Simulation summary

(101)-oriented alpha-cristobalite SiO2 with 4.9 Q3 Si-OH surface sites per nm², band of the antisymmetric deformation of CH3 bonded to N (12 modes per cell) at the reacting site before the step O-Mo(NMe2)3* → O-MoH(NMe2)2* + MeN=CH2 (earlier: Mo(NMe2)4 binds at O-H and loses NMe2 as HNMe2), cell covering 1.6 square nanometres by DFT (PBEsol) (remark: not checked against measurements) → infrared intensity (per cell, field normal to the surface) 30 km/mol